At the r²SCAN level, orthorhombic NbPdPt (space group #63) shows a magnitude of the Pd quadrupole coupling constant of 72.8 MHz and a highest nuclear quadrupole resonance frequency of palladium of 19.5 MHz.
According to r²SCAN, monoclinic SrGaIrO₅ (space group #15) has a magnitude of the Ga quadrupole coupling constant of 19.7 MHz and a highest nuclear quadrupole resonance frequency of gallium of 10.2 MHz.
At the r²SCAN level, orthorhombic LuNi₂SiH (space group #63) shows a magnitude of the H quadrupole coupling constant of 0.062 MHz and a highest nuclear quadrupole resonance frequency of hydrogen of 0.047 MHz.
According to r²SCAN, monoclinic Sc₃NiPd (space group #11) has a magnitude of the Pd quadrupole coupling constant of 141 MHz and a highest nuclear quadrupole resonance frequency of palladium of 41.8 MHz.
At the r2SCAN+rVV10 level, trigonal TiTaTe₄ (space group #164) shows a magnitude of the Ta quadrupole coupling constant of 1555 MHz and a highest nuclear quadrupole resonance frequency of tantalum of 333 MHz.
At the r²SCAN level, orthorhombic FeNiGaAl (space group #47) shows a magnitude of the Al quadrupole coupling constant of 3.69 MHz and a highest nuclear quadrupole resonance frequency of aluminum of 1.11 MHz.
According to r²SCAN, tetragonal ScHf₂ZnN (space group #123) has a magnitude of the Hf quadrupole coupling constant of 3445 MHz, a highest nuclear quadrupole resonance frequency of hafnium of 731 MHz, an electric field gradient Vzz at Zn of -0.27 ×10²¹ V/m², an EFG asymmetry parameter η at the Zn site of 0.00, a magnitude of the Zn quadrupole coupling constant of 0.783 MHz and a highest nuclear quadrupole resonance frequency of zinc of 0.235 MHz.
According to r2SCAN+U, KGdFeO3 (space group Cmcm) has a magnitude of the Gd quadrupole coupling constant of 680 MHz, a highest nuclear quadrupole resonance frequency of gadolinium of 343 MHz, an electric field gradient Vzz at Fe of -5.49 ×10²¹ V/m² and an EFG asymmetry parameter η at the Fe site of 0.52.
At the r2SCAN+U level, monoclinic RbLiCu₂(SO₄)₂(OH)·H₂O (space group #8) shows a magnitude of the Li quadrupole coupling constant of 0.149 MHz, a highest nuclear quadrupole resonance frequency of lithium of 0.082 MHz, an electric field gradient Vzz at Cu of -5.96 ×10²¹ V/m², an EFG asymmetry parameter η at the Cu site of 0.68, a magnitude of the Cu quadrupole coupling constant of 31.7 MHz and a highest nuclear quadrupole resonance frequency of copper of 17.0 MHz.
At the r²SCAN level, tetragonal TaNi₁₄Cu (space group #123) shows a magnitude of the Cu quadrupole coupling constant of 0.664 MHz and a highest nuclear quadrupole resonance frequency of copper of 0.332 MHz.
At the r²SCAN level, rhombohedral ScZr₂Fe₉ (space group #166) shows a magnitude of the Zr quadrupole coupling constant of 8.09 MHz and a highest nuclear quadrupole resonance frequency of zirconium of 2.43 MHz.
According to r²SCAN, tetragonal Ti₅CoSb₂ (space group #140) has a magnitude of the Sb quadrupole coupling constant of 184 MHz and a highest nuclear quadrupole resonance frequency of antimony of 50.1 MHz.